Ge wet-etch step modeled by Ge-Ge cleavage of the Ge(GeH3)2F-GeH3 cluster with HF in water, 3 extra explicit H2O, [etchant] = 1 M, direct route, no adduct
functional: r2SCAN-D4/SMD//B3LYP-D4
remark: this method missed its lab check
relative Gibbs energy of the pre-reactive complex (25 °C, separated reactants as zero): 20.9 kJ/mol
free energy of activation (ΔG‡) measured from the separate reactants for Ge-Ge bond rupture accompanied by Ge-F bond formation and 4 hydrogen transfers at 25 °C: 140.1 kJ/mol
ΔG of the product complex vs. separated reactants (25 °C): 20.2 kJ/mol

H3O⁺-mediated Si–O bond hydrolysis in Si(OH)2F–OSiH3 (SiO2 cluster model) in aqueous solution, 1 further explicit water, etchant at 1 mol/L, associative path
functional: PBE0-D3(BJ)/SMD//B3LYP-D4
remark: this method missed its lab check; with so few waters the separated reactants lie too high, so the etchant seems too reactive
relative Gibbs energy of the pre-reactive complex (25 °C, separated reactants as zero): 22.2 kJ/mol
ΔG(INT) vs. separated reactants (adduct, 25 °C): 80.2 kJ/mol
ΔG of the product complex vs. separated reactants (25 °C): 47.4 kJ/mol

aqueous etch step in which acetic acid breaks the Ge-O bond of the GeO2 model cluster Ge(OH)3-OGe(OH)3, 3 extra explicit H2O, [etchant] = 1 M, associative pathway
functional: r2SCAN-D4/SMD//B3LYP-D4
remark: this method missed its lab check
relative Gibbs energy of the pre-reactive complex (25 °C, separated reactants as zero): 2.0 kJ/mol
ΔG‡(TS1) vs. separated reactants (Ge–O formation, 25 °C): 31.7 kJ/mol
Gibbs free energy of the first intermediate (adduct) relative to the separated reactants at 25 °C: 14.1 kJ/mol
Gibbs free energy change from the isolated reactants to the second transition state (hydrogen transfer) at 25 °C: 18.3 kJ/mol
free energy of intermediate 2 (an adduct) with respect to the isolated reactants at 25 °C: 21.5 kJ/mol
ΔG‡ for Ge-O bond cleavage via TS3 measured from the separated reactants at 25 °C: 35.0 kJ/mol

the aqueous cleavage of the Si-O bond of Si(OSiH3)(OH)2-OSiH3 (a cluster model of SiO2) by water (helped by F⁻), 3 further explicit waters, etchant at 1 mol/L, associative path
functional: ωB97M-V/SMD//B3LYP-D4
remark: this method missed its lab check
relative Gibbs energy of the pre-reactive complex (25 °C, separated reactants as zero): 11.8 kJ/mol
ΔG‡(TS1) vs. separated reactants (Si–O formation, 25 °C): 58.3 kJ/mol
Gibbs free energy of the first intermediate (adduct) relative to the separated reactants at 25 °C: 54.7 kJ/mol
Gibbs free energy change from the isolated reactants to the second transition state (hydrogen transfer) at 25 °C: 60.2 kJ/mol
free energy of intermediate 2 (an adduct) with respect to the isolated reactants at 25 °C: 54.0 kJ/mol
Gibbs free energy of TS3 (H transfer) relative to the separated reactants at 25 °C: 67.9 kJ/mol

OH⁻ attack on SiH(SiH3)2-H (a cluster representing silicon) with Si–H cleavage in water, 3 extra explicit H2O, [etchant] = 1 M, associative pathway
functional: ωB97M-V/C-PCM//B3LYP-D4
remark: this method missed its lab check
relative Gibbs energy of the pre-reactive complex (25 °C, separated reactants as zero): 36.9 kJ/mol
ΔG‡(TS1) vs. separated reactants (Si–O formation, 25 °C): 38.6 kJ/mol
Gibbs free energy of the first intermediate (adduct) relative to the separated reactants at 25 °C: 27.2 kJ/mol
free energy of the second transition state (Si–H bond breaking) relative to the isolated reactants at 25 °C: 65.9 kJ/mol
relative Gibbs energy ΔG of INT2 (bond cleaved, incoming group bound to the central atom, 25 °C, separated reactants as zero): 58.3 kJ/mol
ΔG of the product complex vs. separated reactants (25 °C): -59.0 kJ/mol

the aqueous oxidation of the Si-H bond of SiH(GeH3)F-H (a cluster model of SiGe) by HO2⁻, 3 further explicit waters, etchant at 1 mol/L, multistep oxidation
functional: PBE0-D3(BJ)/SMD//B3LYP-D4
remark: this method missed its lab check
relative Gibbs energy of the pre-reactive complex (25 °C, separated reactants as zero): 22.3 kJ/mol
ΔG(INT) vs. separated reactants (adduct, 25 °C): -33.3 kJ/mol
free energy of the second transition state (H–O bond forming, Si–H and O–O bonds breaking, hydrogen transfer) with respect to the isolated reactants at 25 °C: 21.2 kJ/mol
ΔG of the product complex vs. separated reactants (25 °C): -455.6 kJ/mol

the aqueous cleavage of the Ge-Ge bond of GeH2(GeH3)-GeH3 (a cluster model of germanium) by HF2⁻ with NH4⁺, 3 further explicit waters, etchant at 1 mol/L, its parts already together, direct path with no adduct
functional: PBE0-D3(BJ)/SMD//B3LYP-D4
remark: this method missed its lab check
relative Gibbs energy of the pre-reactive complex (25 °C, separated reactants as zero): 25.9 kJ/mol
Gibbs energy of the first intermediate relative to the separated reactants (with the bond broken and a new group on the center, 25 °C): 150.4 kJ/mol
relative Gibbs energy ΔG of INT2 (bond cleaved, incoming group bound to the central atom, 25 °C, separated reactants as zero): 158.3 kJ/mol
ΔG of the product complex vs. separated reactants (25 °C): 50.0 kJ/mol

the aqueous cleavage of the Si-N bond of Si(NH2)F2-NH2 (a cluster model of silicon nitride) by water (helped by H3PO4), 3 further explicit waters, etchant at 1 mol/L, associative path
functional: ωB97M-V/SMD//B3LYP-D4
remark: this method missed its lab check
relative Gibbs energy of the pre-reactive complex (25 °C, separated reactants as zero): 23.8 kJ/mol
activation free energy ΔG‡ from the isolated reactants to TS1 at 25 °C (H transfer with formation of the Si-O bond): 31.5 kJ/mol
Gibbs free energy of the first intermediate (adduct) relative to the separated reactants at 25 °C: -12.3 kJ/mol
Gibbs free energy change from the isolated reactants to the second transition state (hydrogen transfer) at 25 °C: -9.2 kJ/mol
free energy of intermediate 2 (an adduct) with respect to the isolated reactants at 25 °C: -52.3 kJ/mol
G(TS3, Si-O forming) − G(separated reactants) at 25 °C: -33.9 kJ/mol